Computed values

crystal	case	functional	remark	E<sub>B</sub>(Al 2p3/2) (adsorbate-free surface E<sub>vac</sub> = 0, calibrated to one experimental line) [eV]
clean surface of Al<sub>2</sub>O<sub>3</sub> in the amorphous phase	surface Al atom (bonded to 3 O, and to O of the adsorbate; 0.6 Å below the adsorbate-free surface's top heavy atom) beside reacted MeOH (split into CH3O (on Al) and H (on O)), adsorption density 0.90 nm⁻²	HSE06 ΔSCF on r2SCAN+rVV10 geometries	one small patch, and a learned potential made the glass; its calibration, in a metal, may not carry over; other products may be lower	79.96